Calculated properties

compound & space group & theory & remark & result \\
\hline
C12H17ClO3 & P-1 & r2SCAN+rVV10 & - & electrons per atom (filled shells, Cl 3p) 5.2; band centre from the valence band top (filled shells, Cl 3p) -2.26 eV \\
CH6MnN10 & P2_1/c & r2SCAN+rVV10 & - & electron effective mass 2.50 electron masses \\
Ba2SrSi6O12N2 & P-3 & GW (G₀W₀@r2SCAN) & - & computed least direct gap 7.78 eV; quasiparticle weight at valence top 0.81; quasiparticle weight at conduction bottom 0.87; computed band gap with spin-orbit coupling 7.56 eV; computed least direct gap with spin-orbit coupling 7.78 eV \\
neodymium copper silicide NdCuSi & P6_3/mmc & DFT-r2SCAN & - & wavelength (dip in reflectance) 480 nm; reflectance (dip in reflectance) 28 % \\
Cu15Au4Ge & P4/mmm & DFT-r2SCAN & - & computed band gap 0.00 eV \\
Ta4NbRh & Cmmm & DFT-r2SCAN & - & mean Bader basin volume (Ta) 16.7 Å³; mean Bader basin volume (Nb) 16.2 Å³; mean Bader basin volume (Rh) 19.9 Å³ \\
intermetallic Ti4Cu3Zn2 & C2/m & DFT-r2SCAN & - & mean Bader charge (Ti) 1.07 e; mean Bader charge (Cu) -0.92 e; mean Bader charge (Zn) -0.76 e \\
intermetallic Pd6AuIn5 & Immm & DFT-r2SCAN & - & volume 17.2 Å³ per atom \\
lithium copper indium fluoride LiCuInF6 & P4_2nm & r2SCAN shifted to the HSE06 gap & - & onset of direct absorption at 1 per μm 4.49 eV; computed onset above band gap 0.03 eV; onset of direct absorption at 10 per μm 6.23 eV; direct absorption at 589 nm 0.00 per μm; efficiency of an ideal solar cell 0.5 μm thick by direct absorption 0.0 % \\
lithium barium niobium oxide LiBa5Nb4O15 & R-3m & DFT-r2SCAN & - & states at the Fermi level 0.11 per eV per atom \\
intermetallic BaMg6In6 & Immm & DFT-r2SCAN & - & elastic constant (C44) 25.8 GPa; elastic constant (C55) 25.8 GPa; elastic constant (C66) 26.2 GPa \\
palladium silicide Pd5Si & Cm & DFT-r2SCAN & metallic, and in good metals electrons carry most of the heat & bulk over shear modulus 3.85; longitudinal sound speed 4.51 km/s; transverse sound speed 1.98 km/s; mean sound speed 2.23 km/s; Debye temperature 272 K; minimum lattice thermal conductivity 0.79 W/(m K) \\
LaScCu2Ga2 & P-3m1 & DFT-r2SCAN & - & colour CIELAB (L*) 73; colour CIELAB (a*) 4; colour CIELAB (b*) -1; colour CIELAB (C*) 4 \\
Zr6OS & R-3 & DFT-r2SCAN & - & unscreened plasma energy of free electrons 2.22 eV; least unscreened plasma energy over polarisations 2.13 eV; lowest plasmon 15.55 eV; sunlight absorbed by an opaque piece 45 %; daylight through a 10 nm film 21 %; width of hyperbolic range 0.00 eV \\
Tl2ZrW3O12 & R-3m & DFT-r2SCAN & - & r2SCAN gap without the coupling 3.07 eV \\
KMg(SO4)2 & P-1 & r2SCAN shifted to the HSE06 gap & - & refractive index at 589 nm (at 45° from c) 0.00; refractive index at 589 nm (at 54° from a) 1.51; refractive index at 589 nm (at 40° from b) 1.57 \\
Cs2IrCl2F4 & I4/mmm & r2SCAN+rVV10 & - & electron mass (in the ab plane) 44 m_e; electron mass (along c) 35 m_e \\
intermetallic Sr2ZnGa2 & C2/m & DFT-r2SCAN & - & mean Bader charge (Sr) 1.29 e; mean Bader charge (Zn) -0.50 e; mean Bader charge (Ga) -1.04 e \\
potassium hexafluororuthenate(V) & R-3m & r2SCAN shifted to the HSE06 gap & - & refractive index at long wavelengths 1.64; electronic permittivity 2.70; refractive index at 589 nm 1.68; birefringence at long wavelengths 0.019; birefringence at 589 nm 0.018; Abbe number 27 \\
V2Co2Ir2ZnAl & P-4m2 & DFT-r2SCAN & - & resistivity times mean free path along worst axis 27.9 ×10⁻¹⁶ Ω m² \\
strontium palladium fluoride SrPdF6 & R-3 & r2SCAN shifted to the HSE06 gap & - & onset of direct absorption at 1 per μm 4.63 eV; computed onset above band gap 0.10 eV; onset of direct absorption at 10 per μm 4.87 eV; direct absorption at 589 nm 0.00 per μm; efficiency of an ideal solar cell 0.5 μm thick by direct absorption 0.0 % \\
strontium iron germanide SrFeGe2 & P2_1/m & DFT-r2SCAN & - & states at the Fermi level 0.46 per eV per atom \\
intermetallic Zr2CoNi & P-1 & DFT-r2SCAN & - & unscreened plasma energy of free electrons 3.80 eV; least unscreened plasma energy over polarisations 3.52 eV; lowest plasmon 16.07 eV; plasmonic quality −ε1/ε2 at 633 nm 0.08; sunlight absorbed by an opaque piece 39 %; daylight through a 10 nm film 20 % \\
Ni2TaGa & P63/mmc & DFT-r2SCAN & - & electrons per atom (filled shells, Ga 4p) 2.7; band centre from the Fermi level (filled shells, Ga 4p) -3.78 eV \\